Calculated properties

the gas-phase oxidative-addition pathway from PtCl2(CO)2 + SiHCl3 to PtH(SiCl3)Cl2(CO)2 was studied in transition-state theory with Eckart tunneling on ωB97M-V//ωB97X-D3(BJ) (remark: this method missed its lab check on rates; may be far slower at low pressure), where its log10 of the reaction probability per collision (100 °C, high-pressure limit) equals -19.3, its log10 of the reaction probability per collision (200 °C, high-pressure limit) equals -16.4, its log10 of the reaction probability per collision (300 °C, high-pressure limit) equals -14.5 and its log10 of the reaction probability per collision (400 °C, high-pressure limit) equals -13.1.